DFT results

We ran GLLB-SC on SrCF in C2/m (-3% biaxial strain in the (001) plane) and found that its mean electron mass is 1.02 m_e.